Simulation summary

At the HSE12 level, cubic Cs$_{2}$KCuF$_{6}$ [Fm$\bar{3}$m, #225] (-0.8% biaxial strain in the (111) plane) (remark: without LO-TO splitting) shows a highest-frequency Γ mode without LO–TO splitting of 511 cm-1. At the r²SCAN-L level, AgInGeSe4 [I-4] shows a volume of 26.9 Å³ per atom. According to SCAN, Mg2Pt6C [Fm-3m] has a ΔE$_{f}$ of -0.52 eV per atom. At the PBEsol level, orthorhombic SnSTe [I2$_{1}$2$_{1}$2$_{1}$, #24] (-3% uniaxial strain along [100]) shows a ΔE vs. the undeformed cell of 1.734 meV per atom and an applied uniaxial stress (σ > 0 for tension) of -0.560 GPa. At the PBEsol level, Mg2TeSe [P4/mmm] (1 + 1 superlattice) shows a bulk modulus B of 57 GPa. According to r2SCAN, tetragonal VAu$_{2}$ [I4/mmm, #139] (remark: not the ground state) has a theoretical density of 14.74 g cm⁻³, an avg. NN distance r$_{NN}$ of 2.782 Å, a lattice constant a of 3.398 Å, a length of lattice vector c of 8.682 Å and an average of the 10 shortest interatomic distances from the V site of 2.813 Å. At the PET-MAD-S 1.6 (machine-learned potential) level, monoclinic Zn$_{2}$SnTe$_{2}$Se$_{2}$ [P2, #3] shows a volume of 28.9 Å³ per atom. At the HSE06 level, tetragonal TlK$_{4}$CuO$_{2}$S [P4/mmm, #123] shows a calculated VBM–CBM gap of 2.54 eV. At the PBEsol level, MgZnO2 [R3m] shows a min. optical phonon freq. at Γ (imag. as negative) of 117.1 cm-1, an isotropic average of the lattice thermal conductivity tensor at room temperature of 41.84 W/mK, a κ$_{ph}$(300 K) perpendicular to the c axis of 47.53 W/mK, a lattice thermal conductivity parallel to c (300 K) of 30.47 W/mK and a Tr(κ$_{L}$)/3 at room temperature with zero isotopic mass variance of 45.60 W/mK. According to PET-OMat-S (machine-learned potential), tetragonal NbCoRuSi$_{2}$ [I$\bar{4}$m2, #119] has a min. optical phonon freq. at Γ (imag. as negative) of 93.54 cm-1. According to PET-OMat-S (machine-learned potential), tetragonal LaMnCoP$_{2}$ [I$\bar{4}$m2, #119] has a min. optical phonon freq. at Γ (imag. as negative) of 111.8 cm-1. At the MS1 level, Cs2NaNbSe4 [I-42m] shows a ΔE$_{f}$ of -1.15 eV per atom. According to PBEsol, orthorhombic Ga$_{3}$AlP$_{2}$As$_{2}$ [Amm2, #38] has a volume of 21.4 Å³ per atom. According to PET-OMAD-S (machine-learned potential), CaAuO2 [C2/m] has a volume of 13.8 Å³ per atom. According to SG4, orthorhombic Ti$_{3}$WPd$_{2}$ [Cmmm, #65] (at 1.5 GPa) has a volume of 15.2 Å³ per atom. At the PBEsol level, trigonal Sc$_{3}$Zn$_{2}$Al [P$\bar{3}$m1, #164] shows a min. optical phonon freq. at Γ (imag. as negative) of 87.89 cm-1. According to MACE-MPA-0 (machine-learned potential), HfCr2N [P4/nmm] has a ΔE$_{f}$ of -0.82 eV per atom. At the PBEsol level, tetragonal Sr$_{3}$STe$_{2}$ [I4/mmm, #139] shows a min. optical phonon freq. at Γ (imag. as negative) of 43.42 cm-1, an orientationally averaged electronic relative permittivity ε$_{r}$,∞ of 5.866, an isotropic average of the lattice thermal conductivity tensor at room temperature of 3.302 W/mK, a κ$_{ph}$(300 K) perpendicular to the c axis of 3.888 W/mK, a Tr(κ$_{L}$)/3 at room temperature with zero isotopic mass variance of 3.344 W/mK and a directionally averaged long-wavelength refractive index of 2.422. According to GAM, tetragonal Mg$_{2}$In$_{2}$BrCl$_{5}$ [I4/mmm, #139] has an orientationally averaged effective hole mass (harmonic average) of 0.867 mₑ, a G$_{Hill}$ of 15.48 GPa, a polycrystalline Young's modulus (Hill) of 39.85 GPa, a highest Γ-point phonon frequency of the simulation cell of 257.9 cm-1, a Poisson's ratio ν$_{H}$ in the Hill approximation of 0.287 and a polycrystalline longitudinal sound velocity of 3.965 km/s. According to SG4, AlB3P3As [Pm] has a Debye temperature derived from elastic moduli of 694.5 K. At the WC level, tetragonal Cd$_{2}$SeTe [I$\bar{4}$2d, #122] (at 1.5 GPa) shows a calculated minimum direct band gap of 0.564 eV. According to PBEsol, hexagonal YTaB$_{4}$ [P6/mmm, #191] has a min. optical phonon freq. at Γ (imag. as negative) of 171.3 cm-1, a ρ$_{ph}$(300 K) in the ab plane of 6.400 μΩ cm, a phonon-induced electrical resistivity in the c direction at room temperature of 12.44 μΩ cm, an e-ph coupling constant of 0.185 and an electronic mean free path ℓ at room temperature of 26.36 nm. At the r2SCAN level, trigonal CaCdO$_{2}$ [P3$_{1}$21, #152] (remark: without LO-TO splitting) shows a highest-frequency Γ mode without LO–TO splitting of 518 cm-1. At the SevenNet-0 (machine-learned potential) level, trigonal Ta$_{2}$V$_{4}$C$_{3}$ [P3m1, #156] (remark: without LO-TO splitting) shows a highest-frequency Γ mode without LO–TO splitting of 577 cm-1. According to PET-OMAD-S (machine-learned potential), orthorhombic SnSi$_{9}$ [Imm2, #44] has a volume of 21.2 Å³ per atom. According to r2SCAN, orthorhombic B$_{3}$P$_{2}$Sb [Imm2, #44] (at 6 GPa) has a volume of 13.0 Å³ per atom. According to r2SCAN, trigonal Nb$_{2}$C [P$\bar{3}$m1, #164] (+1.6% biaxial strain in the (10-10) plane) has an electronic density of states near the Fermi level (within about 0.2 eV) of 0.333 states/eV per atom, a mean carrier speed at the Fermi energy of 3.533 10⁵ m/s, a ΔE vs. the undeformed cell of 9.027 meV per atom and a mean in-plane stress σ$_{∥}$ (positive = tensile) of 6.238 GPa. According to PBEsol, Zr2Pt2GaSb [I-42d] has an elastic stiffness constant C$_{13}$ of 113.9 GPa, an elastic stiffness constant C$_{33}$ of 215.0 GPa, an elastic stiffness constant C$_{44}$ of 72.96 GPa, a Poisson's ratio ν$_{H}$ in the Hill approximation of 0.313, a polycrystalline longitudinal sound velocity of 4.731 km/s and a transverse elastic wave velocity in the polycrystal of 2.467 km/s. According to r2SCAN, tetragonal Mo$_{4}$WRu [P4/mmm, #123] has a ΔE$_{f}$ of 0.11 eV per atom. At the r2SCAN level, hexagonal Tl$_{3}$AsO$_{4}$ [P6$_{3}$, #173] (remark: doubtful: two programs disagree under PBEsol) shows an As–neighbour distance averaged over the 4 closest atoms of 1.699 Å. According to rSCAN, LaIrAu [P-6m2] has an electronic density of states near the Fermi level (within about 0.2 eV) of 0.974 states/eV per atom and a mean carrier speed at the Fermi energy of 2.683 10⁵ m/s. At the HSE06+D3(BJ) level, trigonal Ti$_{3}$S$_{2}$Se$_{4}$ [P3m1, #156] (-0.5% biaxial strain in the (0001) plane) shows a calculated VBM–CBM gap of 0.00 eV.